β-Si3N4(0001) with 6.0 NH2 and 6.0 NH per nm², band of the N-H stretch of hydrogen-bonded NH bonded to two Si (the higher in wavenumber of 2 such; one mode per cell) at the reacting site after the step N-H* + SiCl4 → N-SiCl3* + HCl, 1.5 nm² cell; rev-vdW-DF2 (remark: not checked against measurements; the product may have lower forms); surface-normal component of the infrared intensity per cell 19 km/mol
amorphous SiO₂ slab bearing 4.1 OH per square nanometer of surface, band of the antisymmetric deformation of CH3 bonded to O (2 modes per cell) at the reacting site after the step O-H* + SiMe3(OMe) → O-SiMe2(OMe)* + CH4, 1.5 nm² surface cell; rev-vdW-DF2 (remark: not checked against measurements; one small patch, and a learned potential made the glass; the product may have lower forms); surface-normal component of the infrared intensity per cell 4.1 km/mol
bare Mo(110), band of the symmetric C-H stretch of CH3 bonded to Ga (one mode per cell) at the reacting site after the step GaMe3 → GaMe2* + Me*, 1.1 nm² cell; PBEsol (remark: not checked against measurements; the product may have lower forms); surface-normal component of the infrared intensity per cell 6.7 km/mol
Si(100)-(2×1), with one H on each dimer atom, band of the umbrella of CH3 bonded to C (2 modes per cell) at the reacting site after the step Si-H* + Hf(MeCp)2Me(OMe) → Si-Hf(MeCp)2(OMe)* + CH4, 1.2 nm² cell; PBEsol (remark: not checked against measurements; the product may have lower forms; rough, from few k-points); I_IR per cell (in-plane, x + y) 2.8 km/mol
hydroxylated alpha-Al₂O₃ (0001) carrying 15.3 × 10¹⁴ bridging OH/cm², band of the bend of OH bonded to two Al (the 2nd highest in wavenumber of 3 such; one mode per cell) at the reacting site before the step Ru(dmbd)(CO)3 → Ru(dmbd)(CO)2* + CO (dmbd = 2,3-dimethylbutadiene), 1.4 nm² surface cell; PBEsol (remark: not checked against measurements; less sure, as it couples to atoms that were held; rough, from few k-points); I_IR per cell (in-plane, x + y) 22 km/mol
bare Ge(100), with buckled dimers (p(2×2)), band of the C-H stretch of CH3 bonded to N (the 3rd highest in wavenumber of 3 such; one mode per cell) at the reacting site after the step Hf(NMe2)4 → Hf(NMe2)3* + NMe2*, 1.3 nm² cell; r²SCAN+rVV10 (remark: not checked against measurements; the product may have lower forms); surface-normal component of the infrared intensity per cell 18 km/mol
hydroxylated m-HfO₂(1̄11) with 2.3 terminal and 2.3 bridging OH groups per nm², band of the antisymmetric C-H stretch of CH3 bonded to C (2 modes per cell) at the reacting site after the step O-H* + Si(nPr)Cl3 → O-Si(nPr)Cl2* + HCl, 1.3 nm² surface cell; PBEsol (remark: not checked against measurements; the product may have lower forms; rough, from few k-points); I_IR per cell (in-plane, x + y) 72 km/mol
Ir(111), with a quarter layer of O in fcc hollows (2×2), band of the rock of CH3 bonded to Pt (mixed with the bend of CH bonded to two C and Pt; 6 modes per cell) at the reacting site after the step Pt(MeCp)Me3 → C9H15Pt* + H* (Pt(MeCp)Me3 dissociates at a C-H bond of the ring's methyl), 1.0 nm² surface cell; PBEsol (remark: not checked against measurements; the product may have lower forms); surface-normal component of the infrared intensity per cell 12 km/mol
amorphous InGaZnO₄ slab bearing 6.9 OH per square nanometer of surface, band of the bend of OH bonded to Ga and In (the 3rd highest in wavenumber of 3 such; one mode per cell) at the reacting site after the step O-H* + O-SiH2(NEt2)* → (O)2SiH2* + HNEt2 (earlier: SiH2(NEt2)2 binds at O-H and loses NEt2 as HNEt2), 1.2 nm² surface cell; PBEsol (remark: not checked against measurements; one small patch, and a learned potential made the glass; the product may have lower forms; rough, from few k-points); I_IR per cell (in-plane, x + y) 48 km/mol
pristine AlN(101̄0), band of the antisymmetric deformation of CH3 bonded to N (mixed with the umbrella of CH3 bonded to N; 17 modes per cell) at the reacting site after the step Hf(NMe2)4 → Hf(NMe2)3* + NMe2*, 0.9 nm² surface cell; rev-vdW-DF2 (remark: not checked against measurements; the product may have lower forms); surface-normal component of the infrared intensity per cell 20 km/mol
OH/H-terminated GaAs(110) (one OH on each surface Ga, one H on each surface As), band of the umbrella of CH3 bonded to Si (3 modes per cell) at the reacting site after the step O-H* + SiMe3(NMe2) → O-SiMe3* + HNMe2, 1.4 nm² surface cell; PBEsol (remark: not checked against measurements; the product may have lower forms; rough, from few k-points); I_IR per cell (in-plane, x + y) 110 km/mol
bare Rh(111), band of the bend of CH bonded to two C and Rh (mixed with the C-C stretch of CH bonded to two C and Rh; the 4th highest in wavenumber of 6 such; 2 modes per cell) at the reacting site before the step C5H5* + H* → CpH (earlier: CpH dissociates at a bond to H), 1.0 nm² cell; r²SCAN+rVV10 (remark: not checked against measurements); surface-normal component of the infrared intensity per cell 0.1 km/mol
clean Ru(0001), band of the rock of CH2 bonded to C and Ru (mixed with the skeletal bend at CH bonded to two C, Pt and Ru; Ru-C stretch of CH bonded to two C, Pt and Ru; the lower in wavenumber of 2 such; one mode per cell) at the reacting site after the step Pt(MeCp)Me3 → C9H15Pt* + H* (Pt(MeCp)Me3 dissociates at a C-H bond of the ring's methyl), 1.0 nm² surface cell; rev-vdW-DF2 (remark: not checked against measurements; the product may have lower forms); surface-normal component of the infrared intensity per cell 0.0 km/mol